Computed values

Task: estimate the r²SCAN+rVV10 result for Sr$_{3}$LaP$_{3}$ [P2$_{1}$3].
Answer: number of electrons in occupied 5d states per La atom 2.1, number of electrons in occupied 4f states per La atom 0.2, VBM-referenced center of mass of the occupied La 4f partial DOS -0.96 eV, number of electrons in occupied 3p states per P atom 4.6 and VBM-referenced center of mass of the occupied P 3p partial DOS -1.27 eV

Q: What does r²SCAN give for LaPtGe [P$\bar{6}$m2]?
A: The number of electrons in occupied 5d states per La atom is 2.0, the DOS-weighted average of E − E$_{F}$ over occupied La 5d states is -2.63 eV, the number of electrons in occupied 4f states per La atom is 0.2, the DOS-weighted average of E − E$_{F}$ over occupied La 4f states is -1.72 eV, the number of electrons in occupied 5d states per Pt atom is 9.0 and the DOS-weighted average of E − E$_{F}$ over occupied Pt 5d states is -3.43 eV.

Q: What does r²SCAN+rVV10 give for Tl$_{3}$La$_{2}$AcS$_{6}$ [C2/m]?
A: The number of electrons in occupied 6s states per Tl atom is 1.9, the VBM-referenced center of mass of the occupied Tl 6s partial DOS is -4.17 eV, the number of electrons in occupied 6p states per Tl atom is 0.9, the number of electrons in occupied 5d states per La atom is 1.7, the number of electrons in occupied 4f states per La atom is 0.2 and the VBM-referenced center of mass of the occupied La 4f partial DOS is -1.53 eV.

Task: estimate the r²SCAN result for Tl$_{2}$ZrW$_{3}$O$_{12}$ [C2].
Answer: number of electrons in occupied 6s states per Tl atom 1.9, VBM-referenced center of mass of the occupied Tl 6s partial DOS -2.44 eV, number of electrons in occupied 6p states per Tl atom 0.4, VBM-referenced center of mass of the occupied Tl 6p partial DOS -2.17 eV, number of electrons in occupied 4d states per Zr atom 1.7 and VBM-referenced center of mass of the occupied Zr 4d partial DOS -2.92 eV

Q: What does r²SCAN+rVV10 give for Bi$_{3}$GaS$_{6}$ [Cmc2$_{1}$]?
A: The number of electrons in occupied 3p states per S atom is 4.7 and the VBM-referenced center of mass of the occupied S 3p partial DOS is -2.07 eV.

Q: What does r²SCAN give for Sr$_{2}$Ni$_{5}$Ga$_{4}$ [Fmmm]?
A: The number of electrons in occupied 3d states per Ni atom is 8.9, the DOS-weighted average of E − E$_{F}$ over occupied Ni 3d states is -1.83 eV, the number of electrons in occupied 4s states per Ga atom is 1.4, the DOS-weighted average of E − E$_{F}$ over occupied Ga 4s states is -6.68 eV, the number of electrons in occupied 4p states per Ga atom is 2.5 and the DOS-weighted average of E − E$_{F}$ over occupied Ga 4p states is -2.91 eV.

Task: estimate the r²SCAN result for TlIO$_{2}$F$_{2}$ [Pca2$_{1}$].
Answer: number of electrons in occupied 2p states per O atom 4.9, VBM-referenced center of mass of the occupied O 2p partial DOS -2.03 eV, number of electrons in occupied 2p states per F atom 5.6 and VBM-referenced center of mass of the occupied F 2p partial DOS -3.45 eV

Task: estimate the r²SCAN result for AmB$_{4}$O$_{8}$ [C2/c].
Answer: number of electrons in occupied 6d states per Am atom 1.2, VBM-referenced center of mass of the occupied Am 6d partial DOS -3.54 eV, number of electrons in occupied 5f states per Am atom 5.8, VBM-referenced center of mass of the occupied Am 5f partial DOS -1.23 eV, number of electrons in occupied 2p states per B atom 1.1 and VBM-referenced center of mass of the occupied B 2p partial DOS -6.24 eV